Calculated properties

Ta<sub>3</sub>VCrN<sub>5</sub> in R3m, rhombohedral was studied in PET-OMat-S (machine-learned potential), where its second-order elastic constant C<sub>44</sub> equals 97.91 GPa, its Hill-averaged Poisson ratio equals 0.355, its speed of sound (longitudinal, polycrystalline) equals 5.634 km/s, its aggregate shear-wave velocity V<sub>S</sub> equals 2.673 km/s and its Debye temperature from elastic constants equals 415.0 K.